bare TiN(100), reaction BuSH → SBu* + H* (by S-H scission, on the surface's metal atoms; BuSH = butanethiol), 1.16 nm² cell, gas at 10 Pa by transition-state theory on r2SCAN+rVV10 (remark: this method missed its lab check on sticking probabilities; a structure isn't fully relaxed; assumes that the H is carried off) → log10 of the net turnover frequency in s⁻¹ at 150 °C, neglecting competing reactions 4.4, log10 of the net turnover frequency in s⁻¹ at 250 °C, neglecting competing reactions 4.0, log10 of the net turnover frequency in s⁻¹ at 350 °C, neglecting competing reactions 3.5, log10 of the net turnover frequency in s⁻¹ at 450 °C, neglecting competing reactions 3.1
amorphous SiO2 surface with an OH density of 4.1 nm⁻², reaction O-[C3H9Si]* + HfCp2Me2 → O-Hf(C5H5)2Me* + [C3H9Si]Me (HfCp2Me2 = bis(cyclopentadienyl)dimethylhafnium) at a full inhibitor layer of (dimethylamino)trimethylsilane (bound by SiMe3(NMe2) + H* → SiC3H9* + C2H7N; 2.8 per nm²), less one molecule per cell,, 1.45 nm² cell, gas at 10 Pa by transition-state theory on r2SCAN+rVV10 (remark: not checked against measurements; an unconfirmed saddle; one patch of a glass that a learned potential made; the separated products may be too high; the slab has a lower form; with estimated vibrations) → log10 of the net turnover frequency in s⁻¹ at 150 °C, neglecting competing reactions -18.6, log10 of the net turnover frequency in s⁻¹ at 250 °C, neglecting competing reactions -15.5, log10 of the net turnover frequency in s⁻¹ at 350 °C, neglecting competing reactions -13.4
bare C54-TiSi2(001), reaction MoOF4 → MoF4* + O* (with further changes of bonds), 1.57 nm² cell, gas at 10 Pa by transition-state theory on rev-vdW-DF2//r2SCAN+rVV10 (remark: this method missed its lab check on sticking probabilities; a higher saddle may lie on the way; a lower path may exist; a lower, reacted state exists; a structure isn't fully relaxed; its electronic state is in doubt; other bonds change too; the slab has a lower form; with estimated vibrations) → log10 of the net turnover frequency in s⁻¹ at 150 °C, neglecting competing reactions 4.3, log10 of the net turnover frequency in s⁻¹ at 250 °C, neglecting competing reactions 4.2, log10 of the net turnover frequency in s⁻¹ at 350 °C, neglecting competing reactions 4.2, log10 of the net turnover frequency in s⁻¹ at 450 °C, neglecting competing reactions 4.2
clean (111) facet of Cu, reaction [C4H9S]* + HfCl4 → Cl* + [C4H9S]HfCl3 at a full inhibitor layer of butanethiol (bound by BuSH → C4H9S* + ½ H2; 6.1 per nm²), less one molecule per cell,, 1.48 nm² cell, gas at 10 Pa by transition-state theory on rev-vdW-DF2//r2SCAN+rVV10 (remark: not checked against measurements; from a constrained structure, not a true saddle; the products lie above the transition state; the separated products may be too high; the top may be a constrained point on the way into the layer; with estimated vibrations) → log10 of the net turnover frequency in s⁻¹ at 150 °C, neglecting competing reactions -9.4, log10 of the net turnover frequency in s⁻¹ at 250 °C, neglecting competing reactions -7.7, log10 of the net turnover frequency in s⁻¹ at 350 °C, neglecting competing reactions -6.6
amorphous WO3 with 4.1 OH per nm² (a model of tungsten's native oxide), reaction O-H* + HfCl4 → O-HfCl3* + HCl, 1.46 nm² cell, gas at 10 Pa by transition-state theory on ωB97M-V//r2SCAN+rVV10 (remark: r2SCAN+rVV10 missed its lab check on sticking probabilities; one patch of a glass that a learned potential made) → log10 of the net turnover frequency in s⁻¹ at 150 °C, neglecting competing reactions 4.2, log10 of the net turnover frequency in s⁻¹ at 250 °C, neglecting competing reactions 4.1, log10 of the net turnover frequency in s⁻¹ at 350 °C, neglecting competing reactions 4.0, log10 of the net turnover frequency in s⁻¹ at 450 °C, neglecting competing reactions 3.9
bare Ru(0001), reaction RuCp2 → C10H9Ru* + H* (by C-H scission; RuCp2 = bis(cyclopentadienyl)ruthenium) at a full inhibitor layer of aniline (bound by aniline → C6H6N* + ½ H2; 1.9 per nm²), less one molecule per cell,, 1.57 nm² cell, gas at 10 Pa by transition-state theory on optB88-vdW//r2SCAN+rVV10 (remark: not checked against measurements; assumes that the H is carried off; with estimated vibrations) → log10 of the net turnover frequency in s⁻¹ at 150 °C, neglecting competing reactions 3.4, log10 of the net turnover frequency in s⁻¹ at 250 °C, neglecting competing reactions 4.2, log10 of the net turnover frequency in s⁻¹ at 350 °C, neglecting competing reactions 4.1
amorphous Si3N4 film surface with NH2 and NH site densities of 4.3 and 4.3 nm⁻², respectively, reaction [CH3O3S]* + Hf(NMe2)4 → NMe2* + [CH3O3S]Hf(NMe2)3 (Hf(NMe2)4 = tetrakis(dimethylamido)hafnium) at a full inhibitor layer of methanesulfonic acid (bound by MeSO3H + NH2* → CH3SO3* + NH3; 3.4 per nm²), 1.16 nm² cell, gas at 10 Pa by transition-state theory on rev-vdW-DF2//r2SCAN+rVV10 (remark: not checked against measurements; a higher saddle may lie on the way; an unconfirmed saddle; its edge-sharing tetrahedra may be unusually reactive; one patch of a glass that a learned potential made; the slab has a lower form; with estimated vibrations) → log10 of the net turnover frequency in s⁻¹ at 150 °C, neglecting competing reactions -43.1, log10 of the net turnover frequency in s⁻¹ at 250 °C, neglecting competing reactions -36.1, log10 of the net turnover frequency in s⁻¹ at 350 °C, neglecting competing reactions -31.4
Cu2O(100) with 5.6 bridging OH per 100 Å² (model for the native oxide on copper), reaction [C4H9S]* + MoCl5 → Cl* + [C4H9S]MoCl4 at a full inhibitor layer of butanethiol (bound by BuSH + OH* → C4H9S* + H2O; 5.6 per nm²), 1.43 nm² cell, gas at 10 Pa by transition-state theory on HSE06-D3(BJ)//r2SCAN+rVV10 (remark: not checked against measurements; a higher saddle may lie on the way; a surface atom is drawn up, over an unknown barrier; from a constrained structure, not a true saddle; includes a rearrangement of the surface; its electronic state is in doubt; other bonds change too; the adsorbed precursor is ionized, so this holds only at about one per cell; the top may be a constrained point on the way into the layer; with estimated vibrations) → log10 of the net turnover frequency in s⁻¹ at 250 °C, neglecting competing reactions -18.1, log10 of the net turnover frequency in s⁻¹ at 400 °C, neglecting competing reactions -14.0, log10 of the net turnover frequency in s⁻¹ at 550 °C, neglecting competing reactions -11.3
amorphous TiO2 with 4.1 OH per nm², reaction O-H* + MoO2Cl2 → O-MoO2Cl* + HCl at a full inhibitor layer of butylphosphonic acid (bound by BuPO3H2 + OH* → PC4H10O3* + H2O; 3.4 per nm²), 1.46 nm² cell, gas at 10 Pa by transition-state theory on optB88-vdW//r2SCAN+rVV10 (remark: not checked against measurements; a higher saddle may lie on the way; an unconfirmed saddle; one patch of a glass that a learned potential made; the separated products may be too high; with estimated vibrations) → log10 of the net turnover frequency in s⁻¹ at 250 °C, neglecting competing reactions -22.4, log10 of the net turnover frequency in s⁻¹ at 400 °C, neglecting competing reactions -17.6, log10 of the net turnover frequency in s⁻¹ at 550 °C, neglecting competing reactions -14.5
amorphous HfO2 with 6.7 OH per nm², reaction [C2H3O2]* + Ru(tmm)(CO)3 → [C2H3O2]Ru(tmm)(CO)2* + CO (Ru(tmm)(CO)3 = tricarbonyl(trimethylenemethane)ruthenium) at a full inhibitor layer of acetic acid (bound by AcOH + OH* → C2H3O2* + H2O; 6.7 per nm²), less one molecule per cell,, 1.19 nm² cell, gas at 10 Pa by transition-state theory on ωB97M-V//r2SCAN+rVV10 (remark: not checked against measurements; an unconfirmed saddle; one patch of a glass that a learned potential made; with estimated vibrations) → log10 of the net turnover frequency in s⁻¹ at 150 °C, neglecting competing reactions -14.0, log10 of the net turnover frequency in s⁻¹ at 250 °C, neglecting competing reactions -11.4, log10 of the net turnover frequency in s⁻¹ at 350 °C, neglecting competing reactions -9.6
amorphous Al2O3 with 7.2 OH per nm², reaction C5H15N2OSi* + H* → C5H16N2OSi at a full inhibitor layer of tris(dimethylamino)(methyl)silane (bound by SiMe(NMe2)3 + H* → SiC5H15N2* + C2H7N; 1.8 per nm²), 1.11 nm² cell by transition-state theory on HSE06-D3(BJ)//r2SCAN+rVV10 (remark: r2SCAN+rVV10 missed its lab check on layers' densities and losses; one patch of a glass that a learned potential made; the slab has a lower form) → log10 of the net turnover frequency in s⁻¹ at 150 °C, neglecting competing reactions -3.1, log10 of the net turnover frequency in s⁻¹ at 250 °C, neglecting competing reactions 1.4, log10 of the net turnover frequency in s⁻¹ at 350 °C, neglecting competing reactions 4.4, log10 of the net turnover frequency in s⁻¹ at 450 °C, neglecting competing reactions 6.5
clean (110) facet of Ta, reaction BuSH → SBu* + H* (by S-H scission; BuSH = butanethiol), 1.23 nm² cell, gas at 10 Pa by transition-state theory on r2SCAN+rVV10 (remark: this method missed its lab check on sticking probabilities; an upper limit; no saddle was found) → log10 of the net turnover frequency in s⁻¹ at 150 °C, neglecting competing reactions 4.4, log10 of the net turnover frequency in s⁻¹ at 250 °C, neglecting competing reactions 4.4, log10 of the net turnover frequency in s⁻¹ at 350 °C, neglecting competing reactions 4.3, log10 of the net turnover frequency in s⁻¹ at 450 °C, neglecting competing reactions 4.3
clean (110) facet of W, reaction MoOCl4 → MoOCl3* + Cl* at a full inhibitor layer of butanal (bound by butanal → C4H7O* + ½ H2; 4.0 per nm²), less one molecule per cell,, 1.48 nm² cell, gas at 10 Pa by transition-state theory on r2SCAN+rVV10 (remark: not checked against measurements; from a constrained structure, not a true saddle; the inhibitors move aside, over an unknown barrier; the product can fall back, so it assumes a further step that takes 1 s; with estimated vibrations) → log10 of the net turnover frequency in s⁻¹ at 250 °C, neglecting competing reactions 2.3, log10 of the net turnover frequency in s⁻¹ at 400 °C, neglecting competing reactions 1.8, log10 of the net turnover frequency in s⁻¹ at 550 °C, neglecting competing reactions 1.4
amorphous Ta2O5 with 4.7 OH per nm², reaction O-H* + HfCl4 → O-HfCl3* + HCl at a full inhibitor layer of (dimethylamino)trimethylsilane (bound by SiMe3(NMe2) + H* → SiC3H9* + C2H7N; 3.9 per nm²), less one molecule per cell,, 1.27 nm² cell, gas at 10 Pa by transition-state theory on ωB97M-V//r2SCAN+rVV10 (remark: not checked against measurements; one patch of a glass that a learned potential made; the slab has a lower form; with estimated vibrations) → log10 of the net turnover frequency in s⁻¹ at 150 °C, neglecting competing reactions -1.1, log10 of the net turnover frequency in s⁻¹ at 250 °C, neglecting competing reactions -1.0, log10 of the net turnover frequency in s⁻¹ at 350 °C, neglecting competing reactions -0.9
clean (0001) facet of Co, reaction Hf(NMe2)4 → Hf(NMe2)3* + NMe2* (Hf(NMe2)4 = tetrakis(dimethylamido)hafnium) at a full inhibitor layer of bis(dimethylamino)dimethylsilane (bound by SiMe2(NMe2)2 → SiC6H17N2* + ½ H2; 0.7 per nm²), 1.47 nm² cell, gas at 10 Pa by transition-state theory on r2SCAN+rVV10 (remark: not checked against measurements; an unconfirmed saddle; the inhibitors move aside, over an unknown barrier; the product can fall back, so it assumes a further step that takes 1 s; with estimated vibrations) → log10 of the net turnover frequency in s⁻¹ at 150 °C, neglecting competing reactions 4.1, log10 of the net turnover frequency in s⁻¹ at 250 °C, neglecting competing reactions 3.1, log10 of the net turnover frequency in s⁻¹ at 350 °C, neglecting competing reactions -0.2
hydroxylated m-ZrO2(-111) with 4.5 bridging OH/nm², reaction Ru(tmm)(CO)3 → Ru(tmm)(CO)2* + CO (Ru(tmm)(CO)3 = tricarbonyl(trimethylenemethane)ruthenium) at a full inhibitor layer of bis(dimethylamino)dimethylsilane (bound by SiMe2(NMe2)2 + H* → SiC4H12N* + C2H7N; 2.3 per nm²), less one molecule per cell,, 1.33 nm² cell, gas at 10 Pa by transition-state theory on r2SCAN+rVV10 (remark: not checked against measurements; an unconfirmed saddle; with estimated vibrations) → log10 of the net turnover frequency in s⁻¹ at 150 °C, neglecting competing reactions -7.7, log10 of the net turnover frequency in s⁻¹ at 250 °C, neglecting competing reactions -6.3, log10 of the net turnover frequency in s⁻¹ at 350 °C, neglecting competing reactions -5.3